First-principles data

When Pd$_3$Ni (Pnnm) is calculated with r2SCAN meta-GGA, the C$_{44}$ is 66.9 GPa, the C$_{55}$ is 64.9 GPa and the C$_{66}$ is 43.0 GPa.
When C6O2F4 (P21/c) is calculated with r2SCAN+rVV10, the C$_{44}$ is 7.7 GPa, the C$_{55}$ is 7.1 GPa, the C$_{66}$ is 6.6 GPa, the C$_{15}$ is 4.5 GPa, the C$_{25}$ is -4.1 GPa and the C$_{35}$ is -0.7 GPa.
We ran r2SCAN meta-GGA on PdZrSi$_3$ (P2/m) and found that its C$_{46}$ is 1.3 GPa.
We ran r2SCAN+rVV10 on C10H10LiNO3 (#5) and found that its C$_{44}$ is 3.2 GPa, its C$_{55}$ is 5.8 GPa, its C$_{66}$ is 12.1 GPa, its C$_{15}$ is 5.7 GPa, its C$_{25}$ is -0.7 GPa and its C$_{35}$ is 2.6 GPa.
We ran r2SCAN meta-GGA on Ir$_4$FeLa$_2$Ge$_3$ (P-4m2) and found that its C$_{11}$ is 221 GPa, its C$_{12}$ is 137 GPa, its C$_{13}$ is 126 GPa, its C$_{33}$ is 229 GPa, its C$_{44}$ is 63.9 GPa and its C$_{66}$ is 63.6 GPa.
When Rh$_2$Sb (Pnma) is calculated with r2SCAN meta-GGA, the C$_{44}$ is 44.8 GPa, the C$_{55}$ is 51.7 GPa and the C$_{66}$ is 72.1 GPa.
We ran r2SCAN+rVV10 on InAuSe$_2$ (P-1) and found that its C$_{45}$ is 1.1 GPa, its C$_{46}$ is -3.5 GPa and its C$_{56}$ is -0.2 GPa.
We ran r2SCAN+rVV10 on La$_4$SiAsTe$_2$ (P2/m) and found that its C$_{44}$ is 50.8 GPa, its C$_{55}$ is 50.9 GPa, its C$_{66}$ is 37.8 GPa, its C$_{15}$ is -20.7 GPa, its C$_{25}$ is 20.4 GPa and its C$_{35}$ is -0.2 GPa.
When Ca2NiGa3 (Cm) is calculated with r2SCAN meta-GGA, the C$_{11}$ is 80.0 GPa, the C$_{12}$ is 41.2 GPa, the C$_{13}$ is 36.7 GPa, the C$_{22}$ is 131 GPa, the C$_{23}$ is 42.2 GPa and the C$_{33}$ is 101 GPa.
We ran r2SCAN meta-GGA on Ga$_2$CoZr$_6$H$_{10}$ (P-62c) and found that its C$_{11}$ is 209 GPa, its C$_{12}$ is 82.1 GPa, its C$_{13}$ is 94.4 GPa, its C$_{33}$ is 223 GPa and its C$_{44}$ is 64.2 GPa.
When NiTi$_3$Zr$_3$As$_2$ (P-62m) is calculated with r2SCAN meta-GGA, the C$_{11}$ is 234 GPa, the C$_{12}$ is 101 GPa, the C$_{13}$ is 99.3 GPa, the C$_{33}$ is 199 GPa and the C$_{44}$ is 103 GPa.
We ran r2SCAN meta-GGA on Sn$_5$Sr$_3$ (Cmcm) and found that its C$_{44}$ is 16.1 GPa, its C$_{55}$ is 19.7 GPa and its C$_{66}$ is 21.2 GPa.
We ran r2SCAN meta-GGA on Mn2Co2NiPtGa2 (P-4m2) and found that its C$_{11}$ is 319 GPa, its C$_{12}$ is 66.2 GPa, its C$_{13}$ is 149 GPa, its C$_{33}$ is 241 GPa, its C$_{44}$ is 128 GPa and its C$_{66}$ is 45.8 GPa.
When TaCrSe$_4$ (P2/m) is calculated with r2SCAN+rVV10, the C$_{46}$ is -0.6 GPa.
We ran r2SCAN meta-GGA on NbRuCu4 (F-43m) and found that its C$_{11}$ is 349 GPa, its C$_{12}$ is 143 GPa and its C$_{44}$ is 67.4 GPa.
We ran r2SCAN meta-GGA on LiAuSb (F-43m) and found that its C$_{11}$ is 70.2 GPa, its C$_{12}$ is 58.0 GPa and its C$_{44}$ is 6.9 GPa.
We ran r2SCAN meta-GGA on ZnPtRhSr$_2$ (Imm2) and found that its C$_{11}$ is 121 GPa, its C$_{12}$ is 38.3 GPa, its C$_{13}$ is 67.2 GPa, its C$_{22}$ is 105 GPa, its C$_{23}$ is 40.8 GPa and its C$_{33}$ is 120 GPa.
When Pd$_4$MnMo (P4/mmm) is calculated with r2SCAN meta-GGA, the C$_{11}$ is 322 GPa, the C$_{12}$ is 86.7 GPa, the C$_{13}$ is 147 GPa, the C$_{33}$ is 260 GPa, the C$_{44}$ is 100 GPa and the C$_{66}$ is 45.4 GPa.
We ran r2SCAN meta-GGA on RuSi (C2/m) and found that its C$_{44}$ is 112 GPa, its C$_{55}$ is 141 GPa, its C$_{66}$ is 103 GPa, its C$_{15}$ is -25.5 GPa, its C$_{25}$ is -17.8 GPa and its C$_{35}$ is 6.7 GPa.
We ran r2SCAN+rVV10 on CaB$_5$O$_8$(OH)·H$_2$O (P2$_1$/c) and found that its C$_{44}$ is 10.8 GPa, its C$_{55}$ is 69.8 GPa, its C$_{66}$ is 22.2 GPa, its C$_{15}$ is -2.5 GPa, its C$_{25}$ is 7.6 GPa and its C$_{35}$ is 3.1 GPa.
We ran r2SCAN meta-GGA on NiSbAs (Pmn2$_1$) and found that its C$_{44}$ is 77.7 GPa, its C$_{55}$ is 70.9 GPa and its C$_{66}$ is 45.8 GPa.
When CuPbF$_6$ (P-1) is calculated with r2SCAN meta-GGA, the C$_{24}$ is -11.4 GPa, the C$_{25}$ is -2.3 GPa, the C$_{26}$ is -4.7 GPa, the C$_{34}$ is 10.3 GPa, the C$_{35}$ is -4.8 GPa and the C$_{36}$ is -5.2 GPa.
We ran r2SCAN meta-GGA on ZrMn12 (C2) and found that its C$_{44}$ is 66.9 GPa, its C$_{55}$ is 80.3 GPa, its C$_{66}$ is 64.8 GPa, its C$_{15}$ is 2.7 GPa, its C$_{25}$ is -3.6 GPa and its C$_{35}$ is 0.4 GPa.
We ran r2SCAN meta-GGA on Y2MnC2 (C2/m) and found that its C$_{46}$ is -6.7 GPa.